According to HSE06, LuCmO3 [Pnma] has a calculated minimum direct band gap of 5.46 eV.
According to HSE06, double perovskite MgPb2TeO6 [R-3] has a calculated minimum direct band gap of 4.34 eV.
According to r²SCAN, Cr2WO6 [P-31m] has a mass density of 7.13 g/cm3, a formation energy with respect to competing phases of 23 meV per atom and a cohesive energy of 5.93 eV per atom. Experimentally, Cr2WO6 (P42/mnm) has a density of 6680 kg/m³, or 6.68 g/cm³.
At the optB86b-vdW level, LiAuO2H2 [Pccm] shows a mass density of 5.94 g/cm3 and a formation energy with respect to competing phases of 85 meV per atom.